Formula  Symmetry  Method  Density of states N(E) averaged over approximately EF ± 0.2 eV [states/eV per atom]
Rh-Cd-Hg compound Rh2CdHg3  Cmmm, No. 65  PBEsol  0.370